Within DFT-r2SCAN, Zr36Ge17BiN18 in P-6m2 is found to have a magnetic moment per atom of 0.00 Bohr magnetons per atom.